Compound  Functional  Remark  0 K thermochemical threshold energy [eV]
formation of the CO⁺/Ru(CO)2(OH2)⁻ ion pair in electron collisions with free Ru(CO)3(OH2) molecules  ωB97M-V//ωB97X-D3(BJ)  not checked against measurements  15.02
gas-phase ion-pair formation e⁻ + AlH2(iBu) → AlH2⁻ + iBu⁺ (rearranged) + e⁻  B2GP-PLYP-D3(BJ)//ωB97X-D3(BJ)  not checked against measurements  8.79
gas-phase dissociative ionization e⁻ + MoOCl(OMe) → MoCl(OMe)⁺ + O + 2 e⁻  r²SCAN-D4//ωB97X-D3(BJ)  not checked against measurements  14.14
gas-phase dissociative electron attachment e⁻ + MoCl3(NEtMe) → MoCl3 + NEtMe⁻  ωB97M-V//ωB97X-D3(BJ)  not checked against measurements  2.23
the gas-phase dissociative electron attachment e⁻ + Nb(NtBu)Br3 → Nb(NtBu)Br2⁻ + Br  PBE0-D3(BJ)//ωB97X-D3(BJ)  not checked against measurements  2.15
O⁻ formation from gaseous FeOBr by electron-induced ion-pair dissociation, leaving FeBr⁺  ωB97M-V//ωB97X-D3(BJ)  not checked against measurements; unsure, as CCSD(T) disagrees  10.70
dissociative (e,2e) reaction of gas-phase NbOBr2 leading to neutral NbOBr and the Br⁺ ion  ωB97M-V//ωB97X-D3(BJ)  not checked against measurements  15.76
Y⁺ + NH2⁻ ion-pair channel in electron collisions with gas-phase Y(NH2)  PBE0-D3(BJ)//ωB97X-D3(BJ)  not checked against measurements; a ground state's spin is unsure  9.85